Computed values

CaY2S3 (C2/m) by r2SCAN, for the best-conducting or the mean polarisation -> energy of the lowest plasmon for the best-conducting or the mean polarisation 2.50 eV
BaTa2O6 (C2/m) by r2SCANh -> calculated least direct gap 5.52 eV, calculated band gap with spin-orbit coupling 5.38 eV, density 7.04 g/cm³, energy above competing phases 66 meV/atom; vs experimental value: BaTa2O6 (hexagonal, P6/mmm): density = 7.65 g/cm³ (experimental density); BaTa2O6 (orthorhombic): band gap = 4.1 eV; BaTa2O6 (tetragonal, P4/mbm): band gap = 3.8 eV
Ba2ScPaO6 (C2/m) by DFT (LDA) -> static dielectric constant 23.9
rhombohedral TiNbC2 (R-3m) by DFT-PBEsol -> logarithmic mean energy of the phonons that couple 39.3 meV, London penetration depth without defects 42 nm, coherence length without defects 198 nm, spread of the superconducting gap over the Fermi surface 34 %, product of λ and the phonons' mean square energy 1286 meV²
Se8S (C2), start: r²SCAN by GW (G0W0@r2SCAN) -> calculated band gap 1.80 eV
tetragonal TaCuSi (I4/mmm) by DFT-r2SCAN -> volume 13.8 Å³ per atom
monoclinic Tl6Ti2O6S (C2/m) by r2SCAN+rVV10 -> formation energy -1.73 eV per atom
hexagonal Ti2CuC (P6_3/mmc) by DFT-r2SCAN -> density 5.51 g/cm³, energy above competing phases 150 meV/atom, cohesive energy 5.68 eV/atom, states at Fermi level 0.84 per eV per atom
FeB2 (P6/mmm) by DFT-r2SCAN -> magnetic moment 1.10 μB per atom
rhombohedral NiPtO3 (R-3), temperature: 300, mass of: Pt, mass: 58.7 by Boltzmann equation in r2SCAN+U, with Pt's mass set to 58.7 (remark: without scattering by spins) -> mean lattice thermal conductivity at 300 K by the Boltzmann equation in r2SCAN+U, with one element's mass changed 24.93 W/(m K), lattice thermal conductivity in its best direction at 300 K by the Boltzmann equation in r2SCAN+U, with one element's mass changed 27.41 W/(m K), lattice thermal conductivity in its worst direction at 300 K by the Boltzmann equation in r2SCAN+U, with one element's mass changed 19.98 W/(m K), ratio of the best direction's lattice thermal conductivity to the worst's at 300 K by the Boltzmann equation in r2SCAN+U, with one element's mass changed 1.37, mean lattice thermal conductivity with one isotope of each element at 300 K by the Boltzmann equation in r2SCAN+U, with one element's mass changed 25.40 W/(m K), lattice thermal conductivity along a at 300 K by the Boltzmann equation in r2SCAN+U, with one element's mass changed 27.41 W/(m K)
tetragonal CoNi2Ga7(211) slab (I4/mmm), non-spin-polarized by DFT-r2SCAN -> surface energy 1.21 J/m²
tetragonal Ba2NiTiO5 (P4/mmm) by r2SCAN+rVV10 -> magnetic moment 0.00 μB per atom
tetragonal BeAl2SiN4(112) slab (I-4) by DFT-r2SCAN -> surface energy 2.99 J/m²
trigonal W3Se2S4 (P-3m1) by r2SCAN+D4 -> shear modulus 40 GPa, Young's modulus 96 GPa
RbCrVO3F3 (P21/m) by r2SCAN+U -> density 3.90 g/cm³, energy above competing phases 7 meV/atom
D03 Cu3Sn by DFT-r2SCAN -> spin polarisation of the current, negative for the minority spin 0.00 %, lowest plasma frequency of any direction 7.90 eV, highest plasma frequency of any direction 7.90 eV, resistivity times mean free path 10.1 10⁻¹⁶ Ω m², resistivity times mean free path, along the best axis 10.1 10⁻¹⁶ Ω m², resistivity times mean free path, along the worst axis 10.1 10⁻¹⁶ Ω m²
tetragonal TaVO4 (I4_1md) by r2SCAN+U+rVV10 -> bulk modulus 236 GPa
monoclinic Sc2O (C2/c) by DFT-PBEsol -> bulk modulus 113 GPa
orthorhombic Cs2Pd3Te4 (Fmmm), temperature: 300 by Boltzmann equation in r2SCAN -> mean lattice thermal conductivity in r2SCAN at 300 K 0.73 W/(m K), lattice thermal conductivity in its worst direction at 300 K by the Boltzmann equation in r2SCAN 0.23 W/(m K), ratio of the best direction's lattice thermal conductivity to the worst's at 300 K by the Boltzmann equation in r2SCAN 4.42, mean width of the phonons, as a share of their frequency, at 300 K by the Boltzmann equation in r2SCAN 2.40 %, share of the lattice thermal conductivity that is tunnelling between modes at 300 K by the Boltzmann equation in r2SCAN 7.00 %
tetragonal Ag2ZnSiTe4 (I-4) by DFT-HSE06 -> calculated least direct gap 1.53 eV
hexagonal Zr5NbN5H2 (P6_3mc) by DFT-r2SCAN -> volume 11.2 Å³ per atom
α-SnO by HSE06+D3 -> calculated band gap 0.00 eV; vs experimental value: band gap = 0.7 eV
cubic BaPbNbVO6 (F-43m) by r2SCAN, with independent particles -> film's extinction coefficient k at 248 nm 1.44, film's refractive index n at 248 nm 3.13
tetragonal TbNbO4 (I4_1/amd) by r2SCAN, quasi-harmonic to first order -> thermal expansion along c at 300 K by r2SCAN 11.4 10⁻⁶/K